{"formula": "ScNi4Sn", "sg": "F-43m", "case": "(100) surface, no spin", "xc": "r²SCAN", "γ_surf [J/m2]": 1.76}
{"formula": "Hf7B10N2", "sg": "P-6m2", "case": "(0001) surface", "xc": "r²SCAN", "γ_surf [J/m2]": 3.44}
{"formula": "BeF₂(001) surface", "sg": "C2/m", "xc": "r²SCAN+rVV10", "γ_surf [J/m2]": 0.43}
{"formula": "K₄ZnO₃(011) surface", "sg": "P1̄", "xc": "r²SCAN", "γ_surf [J/m2]": 0.32}
{"formula": "Tl6Cd2Br3Cl7", "sg": "Cm", "case": "(010) surface", "xc": "r²SCAN+rVV10", "γ_surf [J/m2]": 0.27}
{"formula": "NbCuAu7In", "sg": "Cm", "case": "(001) surface", "xc": "r²SCAN", "γ_surf [J/m2]": 0.91}
{"formula": "TlDyP₂Se₆(102̄) surface", "sg": "P2₁", "xc": "r²SCAN+rVV10", "γ_surf [J/m2]": 0.39}
{"formula": "LaCu₃S₃(101̄1) surface", "sg": "R3̄", "xc": "r²SCAN+rVV10", "γ_surf [J/m2]": 0.66}
{"formula": "HgSc₂SnS₆(001) surface", "sg": "I4₁/amd", "xc": "r²SCAN+rVV10", "γ_surf [J/m2]": 0.60}
{"formula": "HfTa₃N₆(301̄) surface", "sg": "P2₁/m", "xc": "r²SCAN", "γ_surf [J/m2]": 1.09}
{"formula": "beta-SnWO₄(100) surface", "xc": "r²SCAN", "γ_surf [J/m2]": 0.31}
{"formula": "Cu₂CdGeTe₂S₂(100) surface", "sg": "C2", "xc": "r²SCAN", "γ_surf [J/m2]": 0.30}